crystal	space group	method	remark	energy relative to the composition-weighted average of AgBiI₄ and LiBiI₄ in their Imma forms [meV/atom]
LiAgBi₂I₈	C2/m, #12	DFT-r2SCAN	doubtful: the cell and its end members may not have kept one structure	0.818